{"formula": "KRhF6", "sg": "R-3, no. 148", "case": "(11-20) slab, thickness t = 7.5 Å", "xc": "GGA-PBEsol", "work function [eV]": 7.79}
{"formula": "Ti4Au4Al3Tl", "sg": "P-43m, no. 215", "xc": "HISS", "electron effective mass [electron masses]": 0.63}
{"formula": "Mg4ZrZn5", "sg": "P4/mmm", "case": "(110) surface, 4.5 Å film", "xc": "WC", "remark": "doubtful: it includes the strain energy of another functional's geometry", "surface energy [J/m²]": 1.10}
{"formula": "Co3ZnGa2", "sg": "P4/mmm, no. 123", "xc": "r²SCAN+rVV10", "volume [Å³ per atom]": 11.3}
{"formula": "In6Sn", "sg": "R-3, no. 148", "case": "(10-10) slab, thickness t = 8.1 Å", "xc": "GGA-PBEsol", "remark": "doubtful", "density of states within about 0.2 eV of the Fermi level [states/eV per atom]": 0.396}
{"formula": "Fe2NiGa", "sg": "I4/mmm, no. 139", "case": "(100) slab, thickness t = 6.9 Å", "xc": "r²SCAN", "magnetic moment [μB per atom]": 1.47}
{"formula": "TiSiO4 (titanium orthosilicate)", "sg": "Cmmm, no. 65", "case": "(010) slab, thickness t = 6.3 Å", "xc": "GGA-PBEsol", "ionization energy [eV]": 7.78}
{"formula": "NiAu4Zn3", "sg": "P4/mmm, no. 123", "xc": "PET-OMat-S (machine-learned potential)", "shear modulus (Hill average) [GPa]": 18.25, "Young's modulus (Hill average) [GPa]": 52.12, "elastic constant C11 [GPa]": 122.7, "elastic constant C12 [GPa]": 119.4, "elastic constant C13 [GPa]": 117.7, "elastic constant C33 [GPa]": 128.1}
{"formula": "Ru2RhAl3", "sg": "P4/mmm, no. 123", "case": "point defect Ag_Rh, site fraction 1/4", "xc": "AM05", "remark": "doubtful: it includes the strain energy of another functional's geometry", "substitution energy [eV]": 1.59}
{"formula": "SrNiSi2", "sg": "R3m, no. 160", "case": "(11-20) slab, thickness t = 3.9 Å", "xc": "HSE", "ionization energy [eV]": 3.55}
{"formula": "W3B", "sg": "Cmcm, no. 63", "xc": "LDA", "density of states within about 0.4 eV of the Fermi level [states/eV per atom]": 0.539}
{"formula": "Ta5NbMo6", "sg": "Immm, no. 71", "xc": "GGA-PBEsol", "bulk modulus [GPa]": 245}